Within optB88-vdW, a Bi-on-Sb substitution (BiSb) in HgSb2 (P-3m1) (5.56% Bi substitution) is found to have an electronic DOS in a window of about ±0.4 eV centered on the Fermi energy of 0.332 states/eV per atom. Within r2SCAN, a P-on-Bi substitution (PBi) in Bi2YLa (R-3m) (1 of 14 replaced) is found to have an electronic DOS in a window of about ±0.4 eV centered on the Fermi energy of 0.135 states/eV per atom. Within r2SCAN-L, Zn2Ag3La (P63/mmc) is found to have an electronic DOS in a window of about ±0.4 eV centered on the Fermi energy of 0.496 states/eV per atom. A neutral Hf monovacancy (VHf) (14-fold site) in PdMo2Hf3 (Cmmm) (24-atom simulation cell) was studied in r2SCAN+D3(BJ)-ATM, where its electronic DOS in a window of about ±0.4 eV centered on the Fermi energy equals 0.866 states/eV per atom. Within r2SCAN, a Cu-on-Sc substitution (CuSc) in rock-salt scandium monosulfide (1 of 16 replaced) is found to have an electronic DOS in a window of about ±0.4 eV centered on the Fermi energy of 0.491 states/eV per atom. Within MN15-L, Ag6SrAs2 (P4/mmm) is found to have an electronic DOS in a window of about ±0.4 eV centered on the Fermi energy of 0.313 states/eV per atom. Within PBEsol, a neutral Si monovacancy (VSi) in Co9B2Si4 (I-42m) (30-atom simulation cell) is found to have an electronic DOS in a window of about ±0.4 eV centered on the Fermi energy of 0.958 states/eV per atom, a spin polarisation near the Fermi level of -20.83 %, a total spin magnetic moment of the cell of 7.706 Bohr magnetons and a maximum site-projected spin moment of 0.906 Bohr magnetons. NbSc19Ge12 (P312) was studied in HSE06 (remark: doubtful: the average over energy may be far from the value at the Fermi level itself, and can even change the other way), where its electronic DOS in a window of about ±0.4 eV centered on the Fermi energy equals 0.448 states/eV per atom. Zr7CrN8 (R-3m) was studied in PBEsol, where its electronic DOS in a window of about ±0.4 eV centered on the Fermi energy equals 0.317 states/eV per atom, its spin polarisation near the Fermi level equals -8.50 % and its maximum site-projected spin moment equals 1.826 Bohr magnetons. Within LDA, Hf2V3Fe (R-3m) is found to have an electronic DOS in a window of about ±0.4 eV centered on the Fermi energy of 1.041 states/eV per atom. Within HSE06, RuMo8 (I4/mmm) is found to have an electronic DOS in a window of about ±0.4 eV centered on the Fermi energy of 0.622 states/eV per atom. Within r2SCAN, a Pb-on-In substitution (PbIn) in In3RhLa3Si2 (P31m) (1 of 9 replaced) is found to have an electronic DOS in a window of about ±0.4 eV centered on the Fermi energy of 0.435 states/eV per atom. A neutral B interstitial defect (B_i) in SnZn5Y6 (Immm) (24-atom simulation cell) was studied in PBEsol, where its electronic DOS in a window of about ±0.4 eV centered on the Fermi energy equals 0.716 states/eV per atom. Within r2SCAN, a neutral Sn antisite on the Al site (SnAl) in Sn2AlHf5 (C2/c) (32-atom simulation cell) is found to have an electronic DOS in a window of about ±0.4 eV centered on the Fermi energy of 0.720 states/eV per atom. Within r2SCAN, YbAl2Si2 (P-3m1) (remark: doubtful: the average over energy may be far from the value at the Fermi level itself, and can even change the other way) is found to have an electronic DOS in a window of about ±0.4 eV centered on the Fermi energy of 2.594 states/eV per atom. TaTiO4 (Cmm2) was studied in HSE06, where its electronic DOS in a window of about ±0.4 eV centered on the Fermi energy equals 0.006 states/eV per atom and its maximum site-projected spin moment equals 0.730 Bohr magnetons. Ni5GeS2 (I4/mmm) was studied in rVV10, where its electronic DOS in a window of about ±0.4 eV centered on the Fermi energy equals 0.649 states/eV per atom. Within r2SCAN, GaRhO4 (I41md) is found to have an electronic DOS in a window of about ±0.4 eV centered on the Fermi energy of 0.501 states/eV per atom. Al substituting for Co in CoNi3Ge2Si2 (Amm2) (1 in 4) was studied in N12, where its electronic DOS in a window of about ±0.4 eV centered on the Fermi energy equals 0.340 states/eV per atom. Within HSEsol, ScCu5Ga6Si (Cm) (close pair) is found to have an electronic DOS in a window of about ±0.4 eV centered on the Fermi energy of 0.214 states/eV per atom. A Nb-on-Ti substitution (NbTi) in titanium diselenide (TiSe2) (C2/m) (1 of 12 replaced) was studied in r2SCAN+D3(BJ), where its electronic DOS in a window of about ±0.4 eV centered on the Fermi energy equals 0.344 states/eV per atom. Within HISS, a Li-on-Pd substitution (LiPd) in MnP-type palladium monosilicide (1 of 16 replaced) is found to have an electronic DOS in a window of about ±0.4 eV centered on the Fermi energy of 0.214 states/eV per atom. WHfO4 (I41md) was studied in MS-PBEl, where its electronic DOS in a window of about ±0.4 eV centered on the Fermi energy equals 0.368 states/eV per atom. Within r2SCAN, AgCo4Nb (F-43m) is found to have an electronic DOS in a window of about ±0.4 eV centered on the Fermi energy of 0.975 states/eV per atom, a spin polarisation near the Fermi level of -49.43 % and a maximum site-projected spin moment of 1.777 Bohr magnetons.